Computed values

compound & system & functional & shortest nonbonded H···O distance between adsorbate H and surface O [Å] & largest change in carbon-fluorine bond length on adsorption [Å] & largest change in carbon-hydrogen bond length on adsorption [Å] \\
\hline
CHF3 on the clean, siloxane-closed (0001) surface of α-quartz SiO2 & coverage 0.70 per nm², intact & r²SCAN+rVV10 & 2.51 & 0.005 & -0.003 \\